Computed values

| crystal | space group | system | functional | remark | E_vac − E_F [eV] |
|---|---|---|---|---|---|
| ScNi2Cu4 | I4/mmm | (101) surface, 7.4 Å film | DFT (PBEsol) | - | 4.78 |
| TaSn2 | Fddd | (010) surface, 7.3 Å film | HSE06 hybrid DFT | doubtful | 4.14 |
| Ni2CuIn2 | P-3m1 | (10-10) surface, 14.3 Å film | r2SCAN meta-GGA | - | 4.41 |
| MgYPdAu | - | (110) film, about 12 Å thick | WC | - | 3.05 |
| Sc6Sn2O | Fm-3m | (111) surface, 5.1 Å film | DFT-LDA | - | 3.42 |
| SrCu3 | - | film with its surfaces parallel to the (11-20) planes, about 10 Å thick | vdW-DF2 | - | 3.70 |
| Sb2S3 | - | neutral Sb vacancy (site 2 of 2) in a sheet, 30-atom cell | HSE06 hybrid DFT | - | 5.74 |
| CaAuZn3 | Cmcm | (110) surface, 15.3 Å film | DFT (PBEsol) | - | 3.88 |
| WPt3Cu2 | P4/mmm | (110) surface, 5.9 Å film | MS-PBEl | - | 5.04 |
| BaPd4Ge4 | I4/m | (001) surface, 9.5 Å film | SCAN+rVV10 | - | 4.74 |
| Sc2InN | P6_3/mmc | (10-10) surface, 14.0 Å film | DFT (PBEsol) | - | 3.33 |
| Hf2V2S4TeSe3 | - | two-dimensional crystal | rVV10 | doubtful | 5.47 |